First-principles data

Within rev-vdW-DF2//r²SCAN+rVV10, methanesulfonic acid adsorbed on amorphous HfO2 with 6.7 OH per nm² (1.19 nm² cell) (remark: not checked against measurements; one patch of a glass that a learned potential made) is found to have a molecular adsorption energy (negative if bound) of -1.04 eV.
Within optB88-vdW//r²SCAN+rVV10, bis(cyclopentadienyl)dimethylhafnium adsorbed on a full inhibitor layer of 3-hexyne (bound by hexyne → C6H9* + ½ H2; 3.4 per nm²) on bare tungsten(110) (simulation cell cross-section 1.48 nm²) (remark: not checked against measurements) is found to have a molecular adsorption energy (negative if bound) of -0.76 eV.
Within rev-vdW-DF2//r²SCAN+rVV10, HfCl4 adsorbed on a full inhibitor layer of (dimethylamino)trimethylsilane (bound by SiMe3(NMe2) → SiC5H14N* + ½ H2; 2.0 per nm²) on bare molybdenum(110) (simulation cell cross-section 1.54 nm²) (remark: not checked against measurements; it binds more strongly between the inhibitors) is found to have a molecular adsorption energy (negative if bound) of -0.37 eV.
Tricarbonyl(trimethylenemethane)ruthenium adsorbed on a full inhibitor layer of ethanol (bound by EtOH → C2H5O* + ½ H2; 4.7 per nm²) on bare copper(111) (simulation cell cross-section 1.48 nm²) was studied in r²SCAN+rVV10 (remark: not checked against measurements), where its molecular adsorption energy (negative if bound) equals -0.39 eV.
Within r²SCAN+rVV10, bis(tert-butylimido)bis(dimethylamido)molybdenum adsorbed on hydroxylated monoclinic ZrO₂(1̄11) facet bearing 4.5 bridging OH groups per square nanometer (simulation cell cross-section 1.33 nm²) (remark: not checked against measurements; includes a rearrangement of the surface) is found to have a molecular adsorption energy (negative if bound) of -2.23 eV.
RuO4 adsorbed on a full inhibitor layer of hexanethiol (bound by HexSH → C6H13S* + ½ H2; 5.7 per nm²), less one molecule per cell, on bare Ru(0001) (1.57 nm² cell) was studied in r²SCAN+rVV10 (remark: not checked against measurements), where its molecular adsorption energy (negative if bound) equals -4.23 eV.
RuO4 adsorbed on a full inhibitor layer of butanoic acid (bound by nPrCOOH + OH* → C4H7O2* + H2O; 0.7 per nm²) on methyl-functionalized amorphous SiO₂ (model of SiOCH) with 2.8 Si-CH₃/nm² and 1.4 OH/nm² (simulation cell cross-section 1.45 nm²) was studied in HSE06-D3(BJ)//r²SCAN+rVV10 (remark: not checked against measurements; one patch of a glass that a learned potential made; the slab may have a lower form), where its molecular adsorption energy (negative if bound) equals -0.47 eV.
Bis(cyclopentadienyl)dihydridomolybdenum adsorbed on a full inhibitor layer of (dimethylamino)trimethylsilane (bound by SiMe3(NMe2) + H* → SiC3H9* + C2H7N; 2.7 per nm²) on amorphous Al₂O₃ with 7.2 OH/nm² (simulation cell cross-section 1.11 nm²) was studied in r²SCAN+rVV10 (remark: not checked against measurements; one patch of a glass that a learned potential made; the slab has a lower form), where its molecular adsorption energy (negative if bound) equals -0.64 eV.
Isopropanol adsorbed on bare TiN(100) surface (simulation cell cross-section 1.16 nm²) was studied in RPBE//r²SCAN+rVV10 (remark: not checked against measurements; its electronic state is in doubt), where its molecular adsorption energy (negative if bound) equals -0.07 eV.
SiH3(NSi2H6) adsorbed on amorphous Si₃N₄, surface groups: 4.3 NH₂/nm² + 4.3 NH/nm² (simulation cell cross-section 1.16 nm²) was studied in HSE06-D3(BJ)//r²SCAN+rVV10 (remark: not checked against measurements; one patch of a glass that a learned potential made; the slab has a lower form), where its molecular adsorption energy (negative if bound) equals -0.91 eV.